Calculated properties

[r2SCAN+rVV10] fluorinated α-Al2O3 (0001) surface with an F coverage of 15.3 nm⁻², ligand transfer F* + TiCl4 → Cl* + TiFCl3, which hands Cl to a top Al atom (originally bonded to 3 O and 3 F; already with 1 Cl in place of as many F), surface unit cell of 1.37 nm² (remark: this method missed its lab check on barriers; a higher saddle may lie on the way; a surface atom is also pulled from its site; the product has a lower form): overall barrier height with desorption, max(Ej − Ei) for state j after state i = 2.69 eV
[BEEF-vdW on rescaled rev-vdW-DF2 geometries] near-surface Cl diffusion into the Si-terminated (112) slab of tetragonal MoSi2, Cl coverage 1.2 atoms/nm², from the most stable surface site to the most stable subsurface site up to 2.15 Å deep (remark: not checked against measurements; a lower route may have been missed; the saddle leads to a state with a displaced host atom): overall electronic energy barrier (w/o ZPVE) = 8.76 eV